Compound; Symmetry; Functional; Volume [Å³/atom]
tetragonal Mn₂IrRh₂PtAl₂; P4̄m2; AM05; 14